PBEsol ΔSCF on r2SCAN+rVV10 geometries predicts that an N atom (in C12H30HfN3; bonded to 2 C and Hf; one of 3 alike) of the adsorbed product of the step O-H* + Hf(NEt2)4 → O-Hf(NEt2)3* + HNEt2 on hydroxylated α-cristobalite SiO2(101) (single silanols, 4.9 OH/nm²) (adsorbed at an areal density of 0.61/nm²) (remark: not checked against measurements; the product may have lower forms) has a core-level N 1s binding-energy shift (relative to N bonded to 2 C and Hf in gaseous Hf(NEt2)4) of 0.30 eV.
PBEsol ΔSCF on r2SCAN geometries predicts that a C interstitial defect (C_{i}) in β-Si3N4 [P63/m] (charge +2, atom: N with 1 C at 1.39 Å and 3 Si at 1.85 to 1.96 Å, 1.4 Å from the defect) (remark: such values missed their lab check) has a N 1s BE shift referenced to the same crystallographic site in the pristine host of 3.28 eV and a N 1s binding energy minus its site-averaged value in the defect-free lattice of 2.99 eV.